First-principles data

compound	case	theory	result
the first transition state in the aqueous cleavage of the Si-O bond of Si(NH2)3-OSiH3 (a cluster model of silicon oxynitride) by H3PO4 with H3O⁺	3 further explicit waters, etchant at 1 mol/L, its parts already together, associative path; at this point: Si-O forms	ωB97M-V/SMD//B3LYP-D4	Si(central)–O(leaving) Wiberg index 0.82; IAO atomic charge at the Si centre 1.89 e; IAO charge on the leaving O -0.99 e; Wiberg bond order of the Si–O bond being formed 0.05
the second transition state in the aqueous cleavage of the Si-O bond of Si(OH)F2-OSiH3 (a cluster model of SiO2) by OH⁻	6 further explicit waters, etchant at 1 mol/L, associative path; at this point: 3 H transfers	ωB97M-V/SMD//B3LYP-D4	Si(central)–O(leaving) Wiberg index 0.68; IAO atomic charge at the Si centre 1.96 e; IAO charge on the leaving O -1.03 e
third intermediate in the aqueous cleavage of the Si-O bond of Si(OSiH3)(OH)2-OH (a cluster model of SiO2) by two HF	3 further explicit waters, etchant at 1 mol/L, its parts already together, associative path; at this point: adduct	ωB97M-V/SMD//B3LYP-D4	Si(central)–O(leaving) Wiberg index 0.42; IAO atomic charge at the Si centre 1.93 e; IAO charge on the leaving O -0.72 e; Si-F WBO (newly formed bond) 0.50
intermediate in the aqueous cleavage of the Si-O bond of Si(OH)₃-OSi(OSiH₃)₃ (a cluster model of SiO₂) by acid hydrolysis with H₃O⁺	3 further explicit waters, etchant at 1 mol/L, associative path; at this point: adduct	ωB97M-V/SMD//B3LYP-D4	Si(central)–O(leaving) Wiberg index 0.38; IAO atomic charge at the Si centre 1.89 e; IAO charge on the leaving O -0.84 e
the fourth intermediate in the aqueous cleavage of the Si-O bond of Si(OH)F2-OSi(OH)3 (a cluster model of SiO2) by two HF	3 further explicit waters, etchant at 1 mol/L, its parts already together, associative path; at this point: adduct	ωB97M-V/SMD//B3LYP-D4	Si(central)–O(leaving) Wiberg index 0.38; IAO atomic charge at the Si centre 2.00 e; IAO charge on the leaving O -0.86 e
TS1 for Si-O cleavage of Si(OSiH₃)(OH)F-OSiH₃ (SiO₂ cluster model) by H₃PO₄ + H₃O⁺ in aqueous solution	3 further explicit waters, etchant at 1 mol/L, its parts already together, associative path; at this point: Si-O forms	ωB97M-V/SMD//B3LYP-D4	Si(central)–O(leaving) Wiberg index 0.70; IAO atomic charge at the Si centre 1.94 e; IAO charge on the leaving O -1.02 e; Wiberg bond order of the Si–O bond being formed 0.23
the first intermediate in the aqueous cleavage of the Si-O bond of Si(NH2)(OH)2-OSiH3 (a cluster model of silicon oxynitride) by H3PO4 with H3O⁺	3 further explicit waters, etchant at 1 mol/L, its parts already together, associative path; at this point: adduct	ωB97M-V/SMD//B3LYP-D4	Si(central)–O(leaving) Wiberg index 0.65; IAO atomic charge at the Si centre 1.87 e; IAO charge on the leaving O -1.00 e
aqueous-phase TS2 for H₃O⁺ acid hydrolysis of the Si-O bond in the SiO₂ model cluster Si(OSiH₃)(OH)₂-OSiH₃	1 further explicit water, etchant at 1 mol/L, associative path; at this point: Si-O breaks and H transfer	ωB97M-V/SMD//B3LYP-D4	Si(central)–O(leaving) Wiberg index 0.21; IAO atomic charge at the Si centre 1.93 e; IAO charge on the leaving O -0.84 e
first transition state in the aqueous cleavage of the Si-O bond of SiF3-OZr(OH)3 (a cluster model of a silicate of Zr) by HF	3 further explicit waters, etchant at 1 mol/L, associative path; at this point: Si-F forms	ωB97M-V/SMD//B3LYP-D4	Si(central)–O(leaving) Wiberg index 0.86; IAO atomic charge at the Si centre 2.06 e; IAO charge on the leaving O -0.95 e; Wiberg bond order of the Si–F bond being formed 0.15
first transition state in the aqueous cleavage of the Si-O bond of Si(CH2Cl)(CH3)2-OSiH3 (a cluster model of a silylated oxide or low-k film) by HF	3 further explicit waters, etchant at 1 mol/L, associative path; at this point: Si-F forms and 2 H transfers	ωB97M-V/SMD//B3LYP-D4	Si(central)–O(leaving) Wiberg index 0.48; IAO atomic charge at the Si centre 1.53 e; IAO charge on the leaving O -1.02 e; Wiberg bond order of the Si–F bond being formed 0.32
first transition state in the aqueous cleavage of the Si-O bond of Si(CH3)(OH)2-OSiH3 (a cluster model of a low-k organosilicate) by F⁻	6 further explicit waters, etchant at 1 mol/L, associative path; at this point: Si-F forms	ωB97M-V/SMD//B3LYP-D4	Si(central)–O(leaving) Wiberg index 0.61; IAO atomic charge at the Si centre 1.79 e; IAO charge on the leaving O -1.01 e; Wiberg bond order of the Si–F bond being formed 0.23
third transition state in the aqueous cleavage of the Si-O bond of Si(OH)-O at a corner of the cube Si8O12, whose other corners bear H (a cluster model of SiO2) by acid hydrolysis with H3O⁺	3 further explicit waters, etchant at 1 mol/L, associative path; at this point: Si-O breaks	ωB97M-V/SMD//B3LYP-D4	Si(central)–O(leaving) Wiberg index 0.23; IAO atomic charge at the Si centre 1.92 e; IAO charge on the leaving O -0.85 e
first intermediate in the aqueous cleavage of the Si-O bond of Si(NH2)3-OSiH3 (a cluster model of silicon oxynitride) by two HF	3 further explicit waters, etchant at 1 mol/L, its parts already together, associative path; at this point: adduct	ωB97M-V/SMD//B3LYP-D4	Si(central)–O(leaving) Wiberg index 0.68; IAO atomic charge at the Si centre 1.83 e; IAO charge on the leaving O -1.02 e; Si-F WBO (newly formed bond) 0.49
third transition state in the aqueous cleavage of the Si-O bond of Si(NH2)(OH)2-OSiH3 (a cluster model of silicon oxynitride) by OH⁻ with N(CH3)4⁺	3 further explicit waters, etchant at 1 mol/L, its parts already together, associative path; at this point: H transfer	ωB97M-V/SMD//B3LYP-D4	Si(central)–O(leaving) Wiberg index 0.56; IAO atomic charge at the Si centre 1.82 e; IAO charge on the leaving O -1.04 e
3rd TS for Si-O cleavage with HF₂⁻(aq) as the etching species and the Si(OH)₂F-OSiH₃ cluster standing in for SiO₂	4 further explicit waters, etchant at 1 mol/L, associative path; at this point: Si-O breaks	ωB97M-V/SMD//B3LYP-D4	Si(central)–O(leaving) Wiberg index 0.24; IAO atomic charge at the Si centre 1.98 e; IAO charge on the leaving O -0.88 e
third transition state in the aqueous cleavage of the Si-O bond of Si(OSi(OH)3)F2-OSi(OH)3 (a cluster model of SiO2) by acid hydrolysis with H3O⁺	3 further explicit waters, etchant at 1 mol/L, associative path; at this point: H transfer	ωB97M-V/SMD//B3LYP-D4	Si(central)–O(leaving) Wiberg index 0.37; IAO atomic charge at the Si centre 2.02 e; IAO charge on the leaving O -0.85 e